## Hacac adsorbed on Si-terminated PtSi(011) (axes b < a < c), Hacac: acetylacetone (enol)
RPBE//rev-vdW-DF2 results
remark: the same calculation in rev-vdW-DF2 missed its lab check on binding energies
harmonic free energy of adsorption at 10 Pa (200 °C): 0.70 eV
harmonic free energy of adsorption at 10 Pa (300 °C): 0.99 eV
harmonic free energy of adsorption at 10 Pa (400 °C): 1.28 eV

## bare β-Si3N4(0001), band of the rock of CH3 bonded to C (mixed with the rock of CH3 bonded to N; rock of CH2 bonded to C and N; the highest in wavenumber of 4 such; 2 modes per cell) at the reacting site after the step Hf(NEtMe)4 → Hf(NEtMe)3* + NEtMe*, 1.5 nm² cell
PBEsol results
remark: not checked against measurements; the product may have lower forms
infrared intensity (per cell, field normal to the surface): 4.3 km/mol

## amorphous InGaZnO$_4$ quenched at 270 K/ps, O atom (bonded to 2 In and 2 Zn; 3.30 Å from the defect) at an O vacancy holding one H (charge +1; as H on metal; the missing O was bonded to 2 In, 1 Ga and 1 Zn; nearest metals Ga at 1.8 Å, Zn at 2.2 Å, In at 2.6 Å, In at 2.8 Å and Ga at 3.3 Å)
LAK on r2SCAN geometries results
remark: such values missed their lab check; a learned potential made the glass
quadrupole coupling C_Q of ¹⁷O: -4.49 MHz

## Pca2_1 Hf$_{0.5}$Zr$_{0.5}$O$_2$ (100) slab in vacuum (6 cation layers), P ∥ c, alternating Hf/Zr planes, 4 H$_2$O(ads)/26 Å² on each face
one-shot HSE06 on r2SCAN+rVV10 orbitals and geometries results
remark: not checked against measurements; some molecules are loosely bound and turn easily; sensitive to the arrangement of H; the k-mesh can miss a band edge
ionisation energy (polarization's positive face): 6.40 eV
ionisation energy (polarization's negative face): 6.67 eV
electron affinity (polarization's positive face): 0.92 eV
electron affinity (polarization's negative face): 1.19 eV
calculated band gap (counting any surface states): 5.48 eV

## bare (001) surface of monoclinic HfO$_2$, surface O atom (bonded to 4 Hf; 2.8 Å below the adsorbate-free surface's top heavy atom) beside reacted acetic acid (split into C2H3O (on Hf and O) and OH (on Hf)), adsorbed at an areal density of 0.95/nm²
r2SCAN on r2SCAN+rVV10 geometries results
remark: the surface is metastable, as it has a lower form; other products may be lower
Bader charge of O (ground state): -1.35 e
Bader charge of O (with the core hole, counting its charge): -0.82 e

## bare silicon (001) surface with a 2×1 reconstruction, band of the antisymmetric stretch of H bonded to Ge and Si (one mode per cell) at the reacting site after the step Ge2H6(g) → Ge2H5* + H* (at neighbouring atoms of two dimers in one row (bare Si and bare Si)), supercell cross-section 2.4 nm²
PBEsol results
remark: the product may have lower forms
harmonic wavenumber: 1535 cm-1

## Cd–Tl pair (neutral atoms, isolated), ΔE = E$_{pair}$ − ΣE_atom, lowest electronic state identified
scalar-relativistic Hartree-Fock results
remark: not checked against measurements
interaction energy (0.4 Å apart): 8544.8 eV
interaction energy (0.45 Å apart): 5973.1 eV
interaction energy (0.5 Å apart): 4322.3 eV
interaction energy (0.6 Å apart): 2428.4 eV
interaction energy (0.7 Å apart): 1410.9 eV
interaction energy (0.8 Å apart): 842.2 eV

## gas-phase dissociation SiCpH3⁻ → SiCpH2 + H⁻
ωB97M-V//ωB97X-D3(BJ) results
remark: not checked against measurements; the ion is at best metastable
dissociation energy at 0 K: 2.55 eV

## methylated amorphous SiO2 (a model of SiOCH), with 2.8 Si-CH3 and 1.4 OH per nm², imidazole adsorbed, 1.45 nm² cell
transition-state theory on optB88-vdW//r2SCAN+rVV10 results
remark: not checked against measurements; one patch of a glass that a learned potential made; the slab may have a lower form
Arrhenius activation energy of molecular desorption (250 °C): 1.11 eV
log10 of the rate constant of molecular desorption in s⁻¹ (150 °C): 4.3
log10 of the rate constant of molecular desorption in s⁻¹ (250 °C): 6.8
log10 of the rate constant of molecular desorption in s⁻¹ (350 °C): 8.5
log10 of the rate constant of molecular desorption in s⁻¹ (450 °C): 9.8

## S at the Σ5 (210)[001] symmetric tilt grain boundary in fcc Ag, substituting on the most compressed Ag site, one solute atom per 0.75 nm²
r2SCAN results
remark: this method missed its lab check
segregation energy from a substitutional site in bulk Ag (negative if bound): -0.42 eV

## the aqueous cleavage of the Si-H bond of Si(SiH3)(CH3)(OH)-H (a cluster model of silicon with carbon) by HF, 3 further explicit waters, etchant at 1 mol/L, associative path
ωB97M-V/C-PCM//B3LYP-D4 results
remark: this method missed its lab check; the change with temperature is unreliable
log10 of the Eyring rate per bond in s⁻¹ (80 °C, 1 mol/L of etchant): 0.0

## gas-phase dissociative ionization e⁻ + InH2(NMe3) → InH(NMe3) + H⁺ + 2 e⁻
r2SCAN-D4//ωB97X-D3(BJ) results
remark: not checked against measurements
thermochemical threshold energy at 0 K: 15.39 eV

## bare (100) face of TiN, reaction [C4H7O]* + MoCl5 → Cl* + [C4H7O]MoCl4* at a full inhibitor layer of butanal (bound by butanal → C4H7O* + ½ H2; 5.6 per nm²), less one molecule per cell,, simulation cell cross-section 1.78 nm²
rev-vdW-DF2//r2SCAN+rVV10 results
remark: not checked against measurements; in the adsorbed product the ligand only bridges to the surface; other bonds change too
reaction energy (from the separated reactants to the adsorbed products): -2.71 eV

## gaseous Mo(NtBu)(OH)2, name: (tert-butylimido)dihydroxomolybdenum
binary-encounter-Bethe (BEB) theory on Hartree-Fock orbitals with an ωB97M-V threshold results
remark: not checked against measurements; Hartree-Fock's electronic state may differ from DFT's; a ground state's spin is unsure
total electron-impact ionization cross section at 50 eV: 19.2 Å²
total electron-impact ionization cross section at 70 eV: 20.7 Å²
total electron-impact ionization cross section at 100 eV: 20.5 Å²
total electron-impact ionization cross section at 200 eV: 16.7 Å²
total electron-impact ionization cross section at 500 eV: 10.0 Å²
total electron-impact ionization cross section at 1000 eV: 6.13 Å²

## B31 RhSi
TASK results
remark: not checked against measurements
ballistic conductance per area (across the (001) plane): 0.240 ×10¹⁵ S/m²
ballistic conductance per area (across the (100) plane): 0.122 ×10¹⁵ S/m²
ballistic conductance per area (across the (010) plane): 0.408 ×10¹⁵ S/m²
ballistic conductance per area (across the (110) plane): 0.360 ×10¹⁵ S/m²
ballistic conductance per area (across the (101) plane): 0.180 ×10¹⁵ S/m²
ballistic conductance per area (across the (011) plane): 0.386 ×10¹⁵ S/m²

## C adatom layer on the (10$\bar{1}$5) face of ruthenium, cell cross-section 1.35 nm^2
r2SCAN+rVV10//rev-vdW-DF2 results
remark: the surface itself rearranges; lies above a mixture of thinner and denser layers in rev-vdW-DF2
mean formation energy per adsorbate (11.8 per nm², against CH4(g) and H2(g)): 1.65 eV

## aqueous cleavage of the Si-O bond of Si(CH3)(OH)2-OSiH3 (a cluster model of a low-k organosilicate) by water (helped by NH4⁺), 3 additional explicit water molecules, 1 M etchant, associative mechanism
LC-ωPBE-D3(BJ)/SMD//B3LYP-D4 results
remark: this method missed its lab check; the change with temperature is unreliable
log10 of the Eyring rate per bond in s⁻¹ (80 °C, 1 mol/L of etchant): -5.5

## SiHI$_2$* → SiHI* + I* on Ru/Si-terminated RuSi(110) with the CsCl structure
RPBE//rev-vdW-DF2 results
remark: not checked against measurements
reaction energy (each species adsorbed separately): -0.08 eV

## substitutional hydrogen on an oxygen site, H_O, in amorphous indium gallium zinc oxide (In:Ga:Zn = 1:3:6), mean across sites
HISS results
remark: a learned potential made the glass; not checked against measurements; some of its traps are shallow in r2SCAN, and may ionise in a larger cell
transition level below conduction band (+1/-1): -0.20 eV
transition level below conduction band (+1/-1, after any downhill hop at each charge): -0.24 eV

## 4H-SiC, interstitial Ni atom
DD-RSH-CAM results
remark: a lower state may be missing; a further charge may be stable; this method missed its lab check
highest stable charge: 2 e
lowest stable charge: 0.00 e

## gaseous SiF2Cl2
PBE0-D3(BJ) results
Si-F distance (centre to ligand): 1.570 Å
Si-Cl distance (centre to ligand): 2.007 Å
intrinsic atomic orbital charge on the central Si: 1.66 e
Bader charge on the central Si: 3.17 e

## gas-phase reaction SiCl4(NHMe2) → SiCl4 + HNMe2
PBE0-D3(BJ) results
Si-N distance to the leaving ligand in the reactant: 2.128 Å
total Wiberg-Mayer bond order to the leaving ligand: 0.40
relaxed force constant of the bond that breaks: 50 N/m
Bader charge on the leaving ligand in the reactant: 0.07 e
electronic dissociation energy to unrelaxed fragments: 148 kJ/mol

## the Σ29 (730)[001] symmetric tilt grain boundary in fcc Cu
PBEsol results
remark: the same calculation in r2SCAN missed its lab check
grain boundary energy: 1.134 J/m²

## bare α-Al2O3(0001), reaction AlCl3* + TMEDA(g) → AlCl3(TMEDA)* (TMEDA = tetramethylethylenediamine) at a top Al atom (originally bonded to 3 O), 1.37 nm² cell
HSE06-D3(BJ)//r2SCAN+rVV10 results
remark: not checked against measurements; a state may be metastable
reaction energy of the ligand's uptake: 1.27 eV